Computed values

[AFQMC on cohesion (with the RPA's size correction)] diamond-cubic germanium (Fd-3m): AFQMC cohesive energy = 4.021 eV/atom, proportion of the cohesion energy arising from correlation effects = 46 %; vs experiment: cohesive energy = 3.87 eV per atom (0 K)
[DFT-HSE06] NaLi8NSe3 (Pm-3m): computed Eg = 3.2 eV
[PBEsol+DMFT at 600 K] MnTiO3 (R3c): magnetic-ion character at the poorer band edge in DMFT, set to 0 if gapless or if a wide band determines the gap = 4 %
[DFT-r2SCAN] Rb2ZnH4 (Pnma): atomic volume = 18 Å^3/atom